A surface Ru atom (bonded to O and 9 Ru, and to C of the adsorbate; 1.1 Å below the adsorbate-free surface's top heavy atom) beside intact adsorbed butanal on Ru(0001)-(2×2) with 0.25 ML of O in hcp sites (coverage 0.99 per nm²) was studied in r2SCAN+rVV10, where its Ru–O bond length equals 2.04 angstrom, its minimum Ru–Ru bond length equals 2.62 angstrom, its largest bonded Ru–Ru distance equals 2.82 angstrom and its interatomic distance of the Ru-C bond (substrate to adsorbate) equals 2.14 angstrom.